HSEsol predicts that beta-AgGaO2 has an onset of strong absorption (10 per μm) of 3.548 eV, a reflectance at 589 nm of 13.80 %, a refractive index at 589 nm of 2.118, an extinction coefficient at 589 nm of 0.328, a refractive index at 193 nm of 1.992 and an extinction coefficient at 193 nm of 0.551.